* Mn4AlB5O12Te (I-4, No. 82): r²SCAN+U maximum local magnetic moment 4.10 Bohr magnetons, saturation magnetic polarisation Js 0.00 T, ferromagnetic stabilization energy relative to the lowest competing magnetic order -19.4 meV per magnetic atom
* Ti2WO6 (Pmn21): r²SCAN+U mean atomic volume 10.8 A^3/atom